Simulation summary

formula & space group & system & functional & remark & result \\
\hline
Zn2MgS3 & P3m1 & V_Zn^{0} center (site 2 of 2), cell size N_atoms = 24 & PBEsol & doubtful: the moment doesn't fit the electron count, so bands are partly filled on this k-mesh & net spin magnetic moment per cell 0.521 μ_B; largest atomic spin magnetic moment 0.072 μ_B \\
boron monophosphide & P6_3/mmc & V_P^{0} center, cell size N_atoms = 48 & LDA & doubtful & net spin magnetic moment per cell 0.001 μ_B; largest atomic spin magnetic moment 0.000 μ_B \\
ThNa2F6 & P-62m & V_Na^{0} center, cell size N_atoms = 27 & PBEsol & - & net spin magnetic moment per cell 1 μ_B; largest atomic spin magnetic moment 0.084 μ_B \\
ordered Ge0.5Si0.5O2 & Cmmm & Ag_Si center, -1.5% biaxial strain in the (001) plane ({001} in the parent tetragonal cell), 1/8 doping & LDA & - & net spin magnetic moment per cell 1 μ_B; largest atomic spin magnetic moment 0.318 μ_B \\
PbMgLi2 & P6_3/mmc & Li_Pb^{0} center, cell size N_atoms = 24 & PBE+D3(BJ) & doubtful: the moment doesn't fit the electron count, so bands are partly filled on this k-mesh & net spin magnetic moment per cell 1.303 μ_B; largest atomic spin magnetic moment 0.089 μ_B \\
Mg2Cd2S3Se & Pmm2 & Bi_Mg center (next to 4 S), with 25% bismuth & PBEsol+D3(BJ) & doubtful & net spin magnetic moment per cell 0.359 μ_B; largest atomic spin magnetic moment 0.190 μ_B \\
cubic tricobalt tetraoxide & - & N_i^{0} center, cell size N_atoms = 28 & WC & doubtful: the moment doesn't fit the electron count, so bands are partly filled on this k-mesh & net spin magnetic moment per cell 0.619 μ_B; largest atomic spin magnetic moment 2.315 μ_B \\
K5SnAs3 & P21/c & neutral As vacancy (6-fold site), 36-atom cell & PBEsol & - & net spin magnetic moment per cell 1.001 μ_B; largest atomic spin magnetic moment 0.090 μ_B \\
SnTiZr2S8 & C2/m & Sn_S^{0} center (next to 1 Sn and 2 Zr), cell size N_atoms = 24 & PBE & doubtful: the moment doesn't fit the electron count, so bands are partly filled on this k-mesh & net spin magnetic moment per cell 0.755 μ_B; largest atomic spin magnetic moment 0.322 μ_B \\
GeSi2N4 & P21/m & V substituting for Ge, 1 in 4 & PBE & doubtful & net spin magnetic moment per cell 1 μ_B \\
wadsleyite (dimagnesium silicate) & - & Al_Mg center (site 1 of 3), 1 of 8 replaced & PBE+U+D3(BJ) & - & net spin magnetic moment per cell 1 μ_B; largest atomic spin magnetic moment 0.262 μ_B \\
trigonal lithium metaniobate & - & Li_Nb^{0} center, cell size N_atoms = 40 & PBEsol & - & net spin magnetic moment per cell 4 μ_B; largest atomic spin magnetic moment 0.547 μ_B \\